Calculated properties

In experiments on unstrained ZrOS (cubic, P213), the density is 4.87 g/cm³.
Task: estimate the PBEsol result for zirconium oxysulfide (ZrOS) (P2₁3, cubic) (+0.75% biaxial strain in the (001) plane).
Answer: D_calc 5.013 g/cm³, mean nearest-neighbor separation 2.244 Å, shortest O nearest-neighbour distance 2.076 Å, maximum first-shell O–neighbour separation r_max 2.082 Å and strain perpendicular to the (001) plane -0.773 %

Q: What does r2SCAN give for YAu2 (I4/mmm) (on the lattice of ScAu2)?
A: The N(E) within ~0.2 eV of E_F is 0.315 states/eV per atom and the average v_F is 7.256 10⁵ m/s.

Q: What does r2SCAN give for CdIn₂SnSb₄ (Cm, monoclinic) (remark: doubtful)?
A: The N(E) within ~0.2 eV of E_F is 0.022 states/eV per atom.

Q: What does RPBE give for Ge3Si7 (Cm) (-1.6% uniaxial strain along [010])?
A: The m_e* is 0.26 m_e.

Q: What does PBE give for HfZr₂SiO₈ (Pm, monoclinic)?
A: The calculated band gap is 2.83 eV.

Task: estimate the PBEsol result for ZrCd₂ (I4/mmm, tetragonal) (+3% biaxial strain in the (001) plane) (remark: without LO-TO splitting).
Answer: ω_max(Γ) 151 cm^-1

Q: What does PET-MAD-S 1.6 (machine-learned potential) give for SiGe (P2/c, monoclinic) (+3% biaxial strain in the (001) plane)?
A: The volume per atom is 17.6 Å3/atom.

Task: estimate the r2SCAN+D3(BJ) result for β-tetraphosphorus pentasulfide (+1.5% uniaxial strain along [001], other dimensions held) (remark: doubtful).
Answer: m_e* 0.88 m_e

Task: estimate the HSE06@PBE result for barium aluminum tantalate (Ba₂AlTaO₆) (P4/mmm, tetragonal) (-2% biaxial strain in the (001) plane).
Answer: calculated direct gap E_g,dir 3.282 eV

Task: estimate the PBEsol result for Ni₂Cu₃Al₃ (P4mm, tetragonal) (at 15 GPa).
Answer: volume change -8.096 %

Task: estimate the PBEsol result for RuPdSi₄ (R3̄m, rhombohedral).
Answer: N(E) within ~0.2 eV of E_F 0.347 states/eV per atom

Task: estimate the PBE result for a two-dimensional (2D) nanosheet of carbon (C) (+2% uniaxial strain in its plane, at right angles to a shortest lattice vector).
Answer: frequency of the lowest Γ-point optical mode (negative values denote imaginary frequencies) 866.0 cm^-1

Task: estimate the HSE06@PBE result for Si5GeN8 (Cc) (+6.75% shear strain between [001] and [010]).
Answer: calculated direct gap E_g,dir 5.605 eV

Task: estimate the PBEsol result for WMo₆C₇ (P6̄m2, hexagonal).
Answer: volume per atom 10.2 Å3/atom

In the lab, BP (phase not stated) at ambient pressure shows a static permittivity of 11 (zero frequency).
Task: estimate the PBEsol result for wurtzite boron phosphide (at 7.5 GPa).
Answer: ε(0) 9.5

Task: estimate the PBE result for Ta₂CrN₃ (Immm, orthorhombic).
Answer: net magnetization 0.45 μB per atom